Computed values

RPBE run on cobalt (Co) in Fm-3m finished: elastic Debye temperature = 484.6 K; vs lab value: Debye temperature 410 K (cubic)
PBEsol run on ScYN2 in P3m1 finished: elastic Debye temperature = 457.4 K
r2SCAN run on GaBSb2 in P3m1 finished: elastic Debye temperature = 327.8 K
PBEsol run on SnGeO4 in Cmmm finished: elastic Debye temperature = 606.9 K